Simulation summary

With HSE06 hybrid DFT, we obtain for substitutional Mg on the Si site next to substitutional Ti on the Si site (Mg_Si–Ti_Si) in 4H-SiC (most stable configuration of each charge state) (remark: not checked against measurements) a lowest principal value of the elastic dipole (positive if it expands the crystal) (charge -2, Fermi level at the valence band top) of 14.6 eV, a middle principal value of the elastic dipole (positive if it expands the crystal) (charge -2, Fermi level at the valence band top) of 19.9 eV and a highest principal value of the elastic dipole (positive if it expands the crystal) (charge -2, Fermi level at the valence band top) of 23.3 eV.

With HSE06 hybrid DFT, we obtain for an interstitial P atom (P_i) in cubic Sc2O3 (ground-state configuration along the migration path) (remark: a rival form or path lies close; not checked against measurements) a lowest principal value of the elastic dipole (positive if it expands the crystal) (charge -1, Fermi level at the valence band top) of 8.2 eV, a middle principal value of the elastic dipole (positive if it expands the crystal) (charge -1, Fermi level at the valence band top) of 19.1 eV and a highest principal value of the elastic dipole (positive if it expands the crystal) (charge -1, Fermi level at the valence band top) of 33.9 eV.

Calculations on Mg on Al's site next to a vacancy of O in rhombohedral LaAlO3 (space group R-3c) (in its lowest form at each charge) with HSE06 hybrid DFT (remark: rough, as the host's stress is far from linear; the supercell may bias an open shell's anisotropy; not checked against measurements) yield a lowest principal value of the elastic dipole (positive if it expands the crystal) (charge 0) of 2.8 eV, a middle principal value of the elastic dipole (positive if it expands the crystal) (charge 0) of 7.3 eV and a highest principal value of the elastic dipole (positive if it expands the crystal) (charge 0) of 7.6 eV.

Calculations on substitutional Sn on the In site next to a P vacancy (Sn_In–V_P) in zinc-blende InP (space group F-43m, #216) (most stable configuration of each charge state) with DD-r2SCAN yield a lowest principal value of the elastic dipole (positive if it expands the crystal) (charge 0) of -13.5 eV, a middle principal value of the elastic dipole (positive if it expands the crystal) (charge 0) of -6.3 eV and a highest principal value of the elastic dipole (positive if it expands the crystal) (charge 0) of 1.5 eV.

With HSE06 hybrid DFT, we obtain for substitutional Sn on the Ca site next to a Ca vacancy (Sn_Ca–V_Ca) in fluorite CaF2 (ground-state configuration along the migration path) (remark: a rival form or path lies close; not checked against measurements) a lowest principal value of the elastic dipole (positive if it expands the crystal) (charge 0) of -0.2 eV, a middle principal value of the elastic dipole (positive if it expands the crystal) (charge 0) of 1.6 eV and a highest principal value of the elastic dipole (positive if it expands the crystal) (charge 0) of 2.2 eV.

Calculations on As on N's site next to Be on Ga's site in wurtzite GaN (space group P63mc) (in its lowest form at each charge) with DD-r2SCAN (remark: not checked against measurements) yield a lowest principal value of the elastic dipole (positive if it expands the crystal) (charge +1, Fermi level at the valence band top) of -0.4 eV, a middle principal value of the elastic dipole (positive if it expands the crystal) (charge +1, Fermi level at the valence band top) of 14.8 eV and a highest principal value of the elastic dipole (positive if it expands the crystal) (charge +1, Fermi level at the valence band top) of 20.1 eV.

Calculations on B on Si's site next to Mg on Si's site in alpha-quartz SiO2 (space group P3221) (in its lowest form at each charge) with DD-r2SCAN (remark: the supercell may bias an open shell's anisotropy; not checked against measurements) yield a lowest principal value of the elastic dipole (positive if it expands the crystal) (charge -2, Fermi level at the valence band top) of -3.2 eV, a middle principal value of the elastic dipole (positive if it expands the crystal) (charge -2, Fermi level at the valence band top) of 0.2 eV and a highest principal value of the elastic dipole (positive if it expands the crystal) (charge -2, Fermi level at the valence band top) of 6.5 eV.

With DD-r2SCAN, we obtain for substitutional Hf on the Al site next to substitutional Si on the Al site (Hf_Al–Si_Al) in wurtzite AlN (most stable configuration of each charge state) (remark: not checked against measurements) a lowest principal value of the elastic dipole (positive if it expands the crystal) (charge +1, Fermi level at the valence band top) of 3.4 eV, a middle principal value of the elastic dipole (positive if it expands the crystal) (charge +1, Fermi level at the valence band top) of 8.4 eV and a highest principal value of the elastic dipole (positive if it expands the crystal) (charge +1, Fermi level at the valence band top) of 10.5 eV.

With HSEsol, we obtain for Li on Mg's site next to Sc on Mg's site in MgO (space group Fm-3m) (in its lowest form at each charge) (remark: not checked against measurements) a lowest principal value of the elastic dipole (positive if it expands the crystal) (charge 0) of 2.7 eV, a middle principal value of the elastic dipole (positive if it expands the crystal) (charge 0) of 3.1 eV and a highest principal value of the elastic dipole (positive if it expands the crystal) (charge 0) of 3.4 eV.

With DD-r2SCAN, we obtain for substitutional Be on the Ga site next to substitutional Fe on the Ga site (Be_Ga–Fe_Ga) in monoclinic Ga2O3 (most stable configuration of each charge state) (remark: the supercell may bias an open shell's anisotropy; not checked against measurements) a lowest principal value of the elastic dipole (positive if it expands the crystal) (charge 0) of -11.4 eV, a middle principal value of the elastic dipole (positive if it expands the crystal) (charge 0) of -7.2 eV and a highest principal value of the elastic dipole (positive if it expands the crystal) (charge 0) of -0.6 eV.

With DD-r2SCAN, we obtain for substitutional Y on the Al site next to an Al vacancy (Y_Al–V_Al) in sapphire (Al2O3) (most stable configuration of each charge state) (remark: not checked against measurements) a lowest principal value of the elastic dipole (positive if it expands the crystal) (charge -3, Fermi level at the valence band top) of 22.7 eV, a middle principal value of the elastic dipole (positive if it expands the crystal) (charge -3, Fermi level at the valence band top) of 34.8 eV and a highest principal value of the elastic dipole (positive if it expands the crystal) (charge -3, Fermi level at the valence band top) of 46.2 eV.

Calculations on Ag on Zn's site next to Ga on Zn's site in wurtzite ZnO (space group P63mc) (in its lowest form at each charge) with DD-r2SCAN (remark: not checked against measurements) yield a lowest principal value of the elastic dipole (positive if it expands the crystal) (charge +1, Fermi level at the valence band top) of 3.1 eV, a middle principal value of the elastic dipole (positive if it expands the crystal) (charge +1, Fermi level at the valence band top) of 7.0 eV and a highest principal value of the elastic dipole (positive if it expands the crystal) (charge +1, Fermi level at the valence band top) of 10.7 eV.

Calculations on substitutional Al on the Ge site next to substitutional F on the O site (Al_Ge–F_O) in α-quartz GeO2 (most stable configuration of each charge state) with HSE06 hybrid DFT (remark: the supercell may bias an open shell's anisotropy; not checked against measurements) yield a lowest principal value of the elastic dipole (positive if it expands the crystal) (charge +1, Fermi level at the valence band top) of -0.4 eV, a middle principal value of the elastic dipole (positive if it expands the crystal) (charge +1, Fermi level at the valence band top) of 0.4 eV and a highest principal value of the elastic dipole (positive if it expands the crystal) (charge +1, Fermi level at the valence band top) of 1.8 eV.

With DD-r2SCAN, we obtain for substitutional Se on the As site next to a Ga vacancy (Se_As–V_Ga) in cubic GaAs (most stable configuration of each charge state) (remark: the spin is unsure) a lowest principal value of the elastic dipole (positive if it expands the crystal) (charge 0) of -7.2 eV, a middle principal value of the elastic dipole (positive if it expands the crystal) (charge 0) of -7.2 eV and a highest principal value of the elastic dipole (positive if it expands the crystal) (charge 0) of 0.3 eV.

Calculations on substitutional Sb on the B site (Sb_B) in cubic BAs (space group F-43m, #216) (most stable configuration of each charge state) with HSE06 hybrid DFT (remark: not checked against measurements) yield a lowest principal value of the elastic dipole (positive if it expands the crystal) (charge 0) of 19.1 eV, a middle principal value of the elastic dipole (positive if it expands the crystal) (charge 0) of 19.1 eV and a highest principal value of the elastic dipole (positive if it expands the crystal) (charge 0) of 28.7 eV.

With r2SCAN meta-GGA, we obtain for substitutional Au next to substitutional Bi (Au_Si–Bi_Si) in diamond cubic Si (space group Fd-3m, #227) (most stable configuration of each charge state) (remark: the spin is unsure) a lowest principal value of the elastic dipole (positive if it expands the crystal) (charge +1, Fermi level at the valence band top) of 4.6 eV, a middle principal value of the elastic dipole (positive if it expands the crystal) (charge +1, Fermi level at the valence band top) of 12.5 eV and a highest principal value of the elastic dipole (positive if it expands the crystal) (charge +1, Fermi level at the valence band top) of 17.6 eV.

With HSE06 hybrid DFT, we obtain for substitutional S on the O site next to substitutional Zr on the Hf site (S_O–Zr_Hf) in baddeleyite-type HfO2 (most stable configuration of each charge state) (remark: the supercell may bias an open shell's anisotropy; not checked against measurements) a lowest principal value of the elastic dipole (positive if it expands the crystal) (charge -1, Fermi level at the valence band top) of 1.1 eV, a middle principal value of the elastic dipole (positive if it expands the crystal) (charge -1, Fermi level at the valence band top) of 12.2 eV and a highest principal value of the elastic dipole (positive if it expands the crystal) (charge -1, Fermi level at the valence band top) of 22.7 eV.

Calculations on Sc on Y's site in cubic Y2O3 (space group Ia-3) (in its lowest form at each charge) with HSEsol (remark: the supercell may bias an open shell's anisotropy; not checked against measurements) yield a lowest principal value of the elastic dipole (positive if it expands the crystal) (charge -1, Fermi level at the valence band top) of -6.5 eV, a middle principal value of the elastic dipole (positive if it expands the crystal) (charge -1, Fermi level at the valence band top) of -4.6 eV and a highest principal value of the elastic dipole (positive if it expands the crystal) (charge -1, Fermi level at the valence band top) of -2.2 eV.

With DD-r2SCAN, we obtain for N on O's site next to Sc on Hf's site in HfZrO4 (space group Pc) (an ordered alloy, in its lowest form at each charge) (remark: not checked against measurements) a lowest principal value of the elastic dipole (positive if it expands the crystal) (charge 0) of -1.8 eV, a middle principal value of the elastic dipole (positive if it expands the crystal) (charge 0) of 9.6 eV and a highest principal value of the elastic dipole (positive if it expands the crystal) (charge 0) of 11.1 eV.

Calculations on an interstitial Br atom (Br_i) in anatase TiO2 (ground-state configuration along the migration path) with DFT (PBEsol) (remark: not checked against measurements) yield a lowest principal value of the elastic dipole (positive if it expands the crystal) (charge +1, Fermi level at the valence band top) of 12.5 eV, a middle principal value of the elastic dipole (positive if it expands the crystal) (charge +1, Fermi level at the valence band top) of 15.4 eV and a highest principal value of the elastic dipole (positive if it expands the crystal) (charge +1, Fermi level at the valence band top) of 16.0 eV.

Calculations on substitutional Y on the Zr site next to an O vacancy (Y_Zr–V_O) in monoclinic ZrO2 (most stable configuration of each charge state) with HSE06 hybrid DFT (remark: not checked against measurements) yield a lowest principal value of the elastic dipole (positive if it expands the crystal) (charge -1, Fermi level at the valence band top) of 2.8 eV, a middle principal value of the elastic dipole (positive if it expands the crystal) (charge -1, Fermi level at the valence band top) of 5.0 eV and a highest principal value of the elastic dipole (positive if it expands the crystal) (charge -1, Fermi level at the valence band top) of 9.0 eV.

Calculations on substitutional Re next to a single vacancy (Re_Pt–V_Pt) in face-centered cubic Pt (ground-state configuration along the migration path) with DFT (PBEsol) (remark: this method missed its lab check) yield a lowest principal value of the elastic dipole (positive if it expands the crystal) of -14.2 eV, a middle principal value of the elastic dipole (positive if it expands the crystal) of -13.3 eV and a highest principal value of the elastic dipole (positive if it expands the crystal) of -13.3 eV.

With HSEsol, we obtain for substitutional Y on the Zr site next to substitutional Y on the Zr site (Y_Zr–Y_Zr) in zircon (ZrSiO4) (most stable configuration of each charge state) (remark: the pair may not be bound; not checked against measurements) a lowest principal value of the elastic dipole (positive if it expands the crystal) (charge -2, Fermi level at the valence band top) of 24.3 eV, a middle principal value of the elastic dipole (positive if it expands the crystal) (charge -2, Fermi level at the valence band top) of 24.5 eV and a highest principal value of the elastic dipole (positive if it expands the crystal) (charge -2, Fermi level at the valence band top) of 27.3 eV.

With r2SCAN meta-GGA, we obtain for substitutional Al on the Si site next to a Si-on-N antisite defect (Al_Si–Si_N) in beta-Si3N4 (most stable configuration of each charge state) (remark: the pair may not be bound; not checked against measurements) a lowest principal value of the elastic dipole (positive if it expands the crystal) (charge 0) of 13.0 eV, a middle principal value of the elastic dipole (positive if it expands the crystal) (charge 0) of 35.9 eV and a highest principal value of the elastic dipole (positive if it expands the crystal) (charge 0) of 40.6 eV.

Calculations on Si on Al's site next to a vacancy of As in zinc-blende AlAs (space group F-43m) (in its lowest form at each charge) with DD-r2SCAN (remark: not checked against measurements) yield a lowest principal value of the elastic dipole (positive if it expands the crystal) (charge -1, Fermi level at the valence band top) of -24.8 eV, a middle principal value of the elastic dipole (positive if it expands the crystal) (charge -1, Fermi level at the valence band top) of -11.0 eV and a highest principal value of the elastic dipole (positive if it expands the crystal) (charge -1, Fermi level at the valence band top) of -3.3 eV.

Calculations on substitutional Ta on the Sn site next to a Sn vacancy (Ta_Sn–V_Sn) in tetragonal rutile SnO2 (most stable configuration of each charge state) with HSE06 hybrid DFT (remark: not checked against measurements) yield a lowest principal value of the elastic dipole (positive if it expands the crystal) (charge -3, Fermi level at the valence band top) of 5.8 eV, a middle principal value of the elastic dipole (positive if it expands the crystal) (charge -3, Fermi level at the valence band top) of 10.7 eV and a highest principal value of the elastic dipole (positive if it expands the crystal) (charge -3, Fermi level at the valence band top) of 11.7 eV.